Simulation summary

amorphous Si3N4 with 4.3 NH2 and 4.3 NH per nm², reaction N-[C6H12BO2]* + MoO2Cl2 → N-MoOCl2(O[C6H12BO2])* at a full inhibitor layer of pinacolborane (bound by HBpin + H* → BC6H12O2* + H2; 1.7 per nm²), 1.16 nm² cell, gas at 10 Pa
functional: transition-state theory on optB88-vdW//r²SCAN+rVV10
remark: not checked against measurements; its edge-sharing tetrahedra may be unusually reactive; one patch of a glass that a learned potential made; the product can fall back, so it assumes a further step that takes 1 s; the slab has a lower form; with estimated vibrations
log10 of the net rate per site in s⁻¹, ignoring competing reactions (250 °C): -7.8
log10 of the net rate per site in s⁻¹, ignoring competing reactions (400 °C): -9.2
log10 of the net rate per site in s⁻¹, ignoring competing reactions (550 °C): -10.2

a-SiO₂ (4.1 OH/nm²), reaction O-[C4H12NSi]* + MoOF4 → O-MoOF3* + [C4H12NSi]F at a full inhibitor layer of bis(dimethylamino)dimethylsilane (bound by SiMe2(NMe2)2 + H* → SiC4H12N* + C2H7N; 2.1 per nm²), 1.45 nm² surface unit cell, gas-phase pressure of 10 Pa
functional: transition-state theory on r²SCAN+rVV10
remark: not checked against measurements; one patch of a glass that a learned potential made; the slab has a lower form; with estimated vibrations
log10 of the net rate per site in s⁻¹, ignoring competing reactions (250 °C): -9.9
log10 of the net rate per site in s⁻¹, ignoring competing reactions (400 °C): -7.9
log10 of the net rate per site in s⁻¹, ignoring competing reactions (550 °C): -6.6

a-Al₂O₃ (7.2 OH/nm²), reaction O-H* + MoO2Cl2 → O-MoO2Cl* + HCl at a full inhibitor layer of CF3COOH (bound by CF3COOH + OH* → C2O2F3* + H2O; 3.6 per nm²), 1.11 nm² surface unit cell, gas-phase pressure of 10 Pa
functional: transition-state theory on ωB97M-V//r²SCAN+rVV10
remark: not checked against measurements; an unconfirmed saddle; one patch of a glass that a learned potential made; other bonds change too; the slab has a lower form; with estimated vibrations
log10 of the net rate per site in s⁻¹, ignoring competing reactions (250 °C): -7.8
log10 of the net rate per site in s⁻¹, ignoring competing reactions (400 °C): -6.2
log10 of the net rate per site in s⁻¹, ignoring competing reactions (550 °C): -5.2

bare Ru(0001), reaction RuO4 → RuO3* + O* at a full inhibitor layer of thiophene (bound by thiophene → C4H4S*; 2.5 per nm²), 1.57 nm² cell, gas at 10 Pa
functional: transition-state theory on rev-vdW-DF2//r²SCAN+rVV10
remark: not checked against measurements; an unconfirmed saddle; other bonds change too; with estimated vibrations
log10 of the net rate per site in s⁻¹, ignoring competing reactions (150 °C): 4.0
log10 of the net rate per site in s⁻¹, ignoring competing reactions (250 °C): 3.5
log10 of the net rate per site in s⁻¹, ignoring competing reactions (350 °C): 3.1

bare W(110) surface, reaction Hf(NO3)4 → HfN4O12* (with its ring open) at a full inhibitor layer of acetylacetone (enol) (bound by Hacac → C5H7O2* + ½ H2; 2.7 per nm²), less one molecule per cell,, 1.48 nm² surface unit cell, gas-phase pressure of 10 Pa
functional: transition-state theory on optB88-vdW//r²SCAN+rVV10
remark: not checked against measurements; an upper limit; its electronic state is in doubt; other bonds change too; with estimated vibrations
log10 of the net rate per site in s⁻¹, ignoring competing reactions (150 °C): 4.1
log10 of the net rate per site in s⁻¹, ignoring competing reactions (250 °C): 4.0
log10 of the net rate per site in s⁻¹, ignoring competing reactions (350 °C): 4.0

aminated m-HfO₂(001) (3.8 μ-NH₂ and 3.8 μ-OH per nm²), reaction O-H* + SiMe3(NMe2) → O-SiMe3* + HNMe2 (SiMe3(NMe2) = (dimethylamino)trimethylsilane), 1.06 nm² surface unit cell, gas-phase pressure of 10 Pa
functional: transition-state theory on r²SCAN+rVV10
remark: this method missed its lab check on sticking probabilities; a lower path may exist; the slab has a lower form; with estimated vibrations
log10 of the net rate per site in s⁻¹, ignoring competing reactions (150 °C): -20.9
log10 of the net rate per site in s⁻¹, ignoring competing reactions (250 °C): -17.4
log10 of the net rate per site in s⁻¹, ignoring competing reactions (350 °C): -15.0
log10 of the net rate per site in s⁻¹, ignoring competing reactions (450 °C): -13.2